We ran vdW-DF2 on an isolated sheet of monoclinic Mo2WNb2S10 in Cm, no. 8 (2 layers) and found that its mean density of states in a window of roughly ±0.2 eV centred on EF is 0.376 states/eV per atom. When a (11-20) surface slab of NiCoIn2Sb2 (about 9 Å thick ({110} on the underlying cubic axes)) is calculated with HISS, the mean density of states in a window of roughly ±0.2 eV centred on EF is 0.365 states/eV per atom. When an isolated sheet of trigonal Sn2TeS6 in P-31m, no. 162 (4 layers) is calculated with rev-vdW-DF2, the ionization energy is 6.15 eV. When the (110) surface of D03 WTa3 in Fm-3m, no. 225 (9.2 Å film) is calculated with hybrid DFT (HSE06), the work function φ is 4.90 eV. We ran PET-OMat-S (machine-learned potential) on a substitutional Ir impurity at the Co site in tetragonal Al4Ni2PtCo in P4mm, no. 99 (1 in 4) and found that its ΔE_sub is -0.66 eV. When monoclinic Pb2SO4F2 in C2/c, no. 15 is calculated with hybrid DFT (HSE06), the calculated minimum direct band gap is 5.154 eV. When a neutral In vacancy defect (site 1 of 5) in monoclinic GaIn5P4Sb2 in Cm, no. 8 (36-atom cell) is calculated with GAM, the calculated energy gap between occupied and unoccupied states is 0.000 eV. We ran MS-B86bl on Zn substituting for Al (13-fold site) in Zr5Al4 in P63/mcm (1 in 16) and found that its mean density of states in a window of roughly ±0.4 eV centred on EF is 0.837 states/eV per atom. We ran DFT (r2SCAN) on orthorhombic Ga2AlZn3Ir6 in Cmmm, no. 65 and found that its bulk elastic modulus is 241 GPa. When LiRuO3 in P21/m is calculated with DFT (PBEsol) (remark: without LO-TO splitting), the top zone-centre optical mode is 798 cm-1. When orthorhombic Zn3Pt3PdMn in Pmmm, no. 47 is calculated with DFT (PBEsol), the magnetization M is 0.56 μB/atom. When a neutral S vacancy defect (next to 3 Al and 1 Ga) in a sheet of AlGaS3 (20-atom cell) is calculated with BLYP (remark: doubtful), the electron affinity is 3.57 eV.